Task: estimate the RPBE//rev-vdW-DF2 result for HCO* dissociation to CO* + H* at the (321) surface of molybdenum (remark: not checked against measurements).
Answer: ΔE of reaction with adsorbates at infinite separation -0.45 eV